1. tantalum replacing aluminum at a Σ9 (221)/[1$\bar{1}$0] symmetrical tilt grain boundary in NiAl with the CsCl structure, 4.06 at/nm² of solute: r2SCAN + Landauer transport (remark: this method missed its lab check on pure metals' clean boundaries; a lower structure may exist; may not be converged) excess specific resistance relative to the clean boundary 0.33 fΩ m², areal resistance 1.45 fΩ m², average electron reflection coefficient 60.5 %, Landauer conductance per unit area 0.4183 ×10¹⁵ S/m²
2. interstitial O near the interface of HfO2 on Ge(001), 1.1 Å into the Ge from interface 1, the upper (001) face of Ge against HfO2, bonded to 2 Ge at charge +2, bonded to 1 Ge + 1 Hf at charge -2: HSE (remark: one site in one model; includes a wider rearrangement of the stack; not converged with the cell's size; this method missed its lab check) Hubbard U of the defect level, U_eff, with q = +1 as the middle charge state -0.77 eV
3. In-Ga-Zn oxide (amorphous, 2:3:1 metal atomic ratio), In atom (with a share of the trapped electrons; neighbours O at 2.12, 2.19, 2.32 and 2.59 Å; nearest metal Ga at 2.76 Å; 2.91 Å from the defect) at interstitial H (charge -1; as a hydroxyl; nearest metals In at 2.6 Å, In at 2.7 Å, In at 2.7 Å, In at 2.8 Å and In at 2.9 Å): LAK on r2SCAN geometries (remark: such values missed their lab check, which had only other elements; a learned potential made the glass; it may ionize in a larger cell; metals trap two of the electrons, and in HSE06 such forms are almost never as stable as charge +1; includes a lasting rearrangement of the glass) ¹¹⁵In nuclear quadrupole coupling constant (C_Q) -406 MHz, EFG asymmetry parameter η 0.85
4. monoclinic HfO$_{2}$ (P2$_{1}$/c), $\mathrm{Lu_{Hf}}$–$\mathrm{In_{Hf}}$ pair, M$_{tot}$ = 1 μ_B at q = -1, M$_{tot}$ = 0 μ_B at q = -2, metastable state at q = -1: HISS (remark: one charge is never the lowest (negative U); the pair isn't bound at some charges; such values missed their lab check) vertical emission energy for radiative capture of an electron by the defect in charge state -1 3.88 eV
5. reaction Al(hfac)Cl2* → AlCl2* + hfac* on Al/Cu-terminated θ-CuAl2(101), hfac: hexafluoroacetylacetonate: rev-vdW-DF2 (remark: DFT didn't follow the whole path) Al-O separation at the saddle point for the dissociating bond 1.79 Å, magnitude of the TS imaginary frequency with the slab atoms held fixed 58 cm-1, q$_{Bader}$(ads) at the TS -1.44 e, zero-point energy correction to the forward activation energy -0.04 eV
6. amorphous Nb2O5, reaction Nb-O + H2 → Nb-H + H-O of one molecule with one Nb-O bond, at one 2 Å bond picked as typical, with the attacked Nb bonded to 6 O, and the leaving O to 2 Nb at an angle of 163° to the bond: PBE0-D3(BJ) on r2SCAN+rVV10 geometries (remark: barely checked against measurements; a learned potential made the glass; probably about 0.2 eV too low, to judge by coupled cluster on molecules; the search is unsure in glasses with a metal; reducing the cations instead may be far more favourable; the attacked bond doesn't fully break; a higher saddle may lie on the way) energy of the transition state with respect to the separated reactants (free molecule and glass) 1.70 eV, reaction barrier measured from the molecule's most stable state beside the bond 1.29 eV
7. GaP:Si (F-43m, [Si] = 1.5×10²¹ cm⁻³, 6.25% of the Ga sublattice), neutral dopants in a periodic supercell, undoped r2SCAN lattice parameters, without SOC: LAK on r2SCAN geometries (remark: not checked against measurements) E$_{F}$ relative to the CB edge (undoped host, rigid bands, equal number of added electrons) 0.308 eV, Fermi-level density of states N(E$_{F}$) for the same number of electrons in rigid host bands 9.9e+21 per eV per cm³
8. SiF$_{2}$N(CH$_{3}$)$_{2}$* decomposition to N(CH$_{3}$)$_{2}$* and SiF$_{2}$* over the Si-terminated (210) facet of HfSi (lattice parameters ordered b < c < a): harmonic transition-state theory on rev-vdW-DF2 (remark: this method missed its lab check on barriers) log10 k$_{fwd}$ (s⁻¹) at 200 °C 6.8, log10 k$_{fwd}$ (s⁻¹) at 300 °C 8.0, log10 k$_{fwd}$ (s⁻¹) at 400 °C 8.9, log10 of the reverse rate coefficient in s⁻¹ per surface site at 300 °C, for unit coverages of the reacting species 11.5
9. aqueous species Ge(C$_{6}$H$_{5}$O$_{3}$)(OH)$_{4}$⁻, octahedral, singlet, ligand bound by 1 carbonyl O and 1 phenolic O; ligand, in any protonation state: maltolate: ωB97M-V/SMD//B3LYP-D4 with no outer waters energy of the highest occupied molecular orbital -8.396 eV, lowest unoccupied molecular orbital (LUMO) energy (state may be diffuse) 0.539 eV, ΔE$_{solv}$ (continuum model) -353.5 kJ/mol, dipole moment about the center of mass 19.28 D
10. β-Ga2O3 (C2/m), Al on Ga's site next to Ca on Ga's site, charge +1, spin 1, on the Ga site with 6 O at a mean 2.00 Å and the Ga site with 6 O at a mean 2.00 Å, about C1 symmetry, nucleus: O with 2 Ga at 1.90 to 2.07 Å and 1 Ca at 2.31 Å, with the most spin: PBEsol on HSE06 geometries isotropic hyperfine parameter a for ¹⁷O -12.5 MHz, A$_{dip}$(¹⁷O) (A∥ = A$_{iso}$ + 2A_dip) -39.4 MHz, nuclear quadrupole coupling constant of ¹⁷O -7.31 MHz, spin density integrated over the atom's Voronoi cell 0.540 electrons
11. Sb/W(110), single adatom at a close-packed step: transition-state theory on RPBE with r2SCAN+rVV10's prefactor (remark: the same calculation in r2SCAN+rVV10 missed its lab check on barriers) step-down hop rate per path at 25 °C 4.3 s⁻¹, step-down hop rate per path at 100 °C 920 s⁻¹, step-down hop rate per path at 250 °C 420000 s⁻¹, step-down hop rate per path at 400 °C 1.3e+07 s⁻¹
12. adsorbed zinc cluster of 6 atoms on clean GaN(10$\bar{1}$0), best structure from the search, no reaction with the substrate: r2SCAN+rVV10 (remark: this method missed its lab check; a larger cell may hold a lower, longer shape) binding energy per atom relative to isolated adatoms (positive = bound) 0.22 eV, E_(N−1) + E$_{1}$ − E$_{N}$ (adsorbed clusters and isolated adatom) 0.03 eV, formation energy per atom relative to the bulk metal 0.26 eV, cluster binding energy per atom with respect to atoms in vacuum (> 0 if bound) 1.42 eV, energy cost of dividing into two surface-bound clusters with 4 and 2 atoms 0.77 eV, energy cost of dividing into two surface-bound clusters with 3 and 3 atoms 1.06 eV
13. 6-atom Mg nanocluster on the Si(100)-(2×1) surface whose dimer atoms are each terminated by one H, without surface reaction: rev-vdW-DF2 (remark: the same calculation in r2SCAN+rVV10 missed its lab check; a lower flat form between the capping groups may have been missed; a larger cell may hold a lower, longer shape; rests on an intact structure that is metastable against reacting with the surface) heaped or upright form energy, taken relative to the flat-lying form -0.33 eV
14. surface reaction SiF$_{3}$I_ads → SiF$_{3}$_ads + I_ads on CoSi$_{2}$(110), Co/Si termination: RPBE//rev-vdW-DF2 apparent activation energy relative to the gas-phase reactant 0.60 eV
15. Al$_{2}$SiO$_{5}$/GaN(0001) stack, Ga atom (bonded to 3 N at 1.89 to 1.91 Å and 1 Cl at 2.40 Å; bonded to the added Cl; 1.2 Å into the GaN from the interface at the Ga face (0001) of GaN) at a Ga dangling bond (backed by three N) with added Cl (charge +2; at the interface at the Ga face (0001) of GaN) in a stack: HSE06 ΔSCF (remark: atoms' shifts narrowly missed their lab check; one small model of the interface; includes a wider rearrangement of the stack; atoms move off their sites) Ga 2p BE shift vs. the same atom without the defect 1.55 eV
16. amorphous In-Ga-Zn oxide (In:Ga:Zn = 3:1:1), O atom (neighbours Zn at 1.98 Å (which has 5 O), Zn at 2.08 Å (6 O), In at 2.14 Å (5 O), In at 2.18 Å (5 O)), defect-free, quenched sample 8, 1 eV broadening, energy scale calibrated to ZnO's measured peak: r2SCAN with a full core hole (remark: such values missed their lab check; a learned potential made the glass) O K-edge XANES onset energy at σ = 0.25 Mb 531.49 eV, O K-edge absorption centroid position in the 528–548 eV window 538.48 eV, position of the 1st of 4 absorption peaks at the O K edge 534.1 eV, O K-edge absorption peak energy (2nd of 4 peaks) 536.9 eV, oxygen K-edge NEXAFS peak position (3rd peak out of 4) 541.9 eV, energy position of peak 4 of 4 in the O K-edge X-ray absorption near-edge structure 546.2 eV